Computed values

Formula & System & Functional & Remark & Mean harmonic wavenumber weighted by IR intensity [1/cm] \\
\hline
α-quartz SiO2(10-10) with 7.6 vicinal silanols per nm² & band of the Si-O stretch of OH bonded to Si (mixed with the motion of the slab's own bonds; the lower in wavenumber of 2 such; 5 modes per cell), in-plane cell area of 1.3 nm² & rev-vdW-DF2 & such values missed their lab check in r2SCAN+rVV10 & 869 \\
OH-terminated Si(111) (one OH per surface Si atom) & band of the bend of OH bonded to Si (mixed with the motion of the slab's own bonds; 9 modes per cell), in-plane cell area of 1.2 nm² & rev-vdW-DF2 & an idealized termination & 928 \\